DFT results

## a regular Si atom (as a self-trapping site) near the interface of HfO2/SiO2 on Si(001) (model 2), 0.5 Å into the amorphous HfO2 from interface 2, the first interface of SiO2 with HfO2, at a site bonded to 4 O, Fermi level at the VBM of Si
HISS results
remark: one site in one model; not checked against measurements
formation energy for charge 0 with the neutral as-built site as zero: 0.00 eV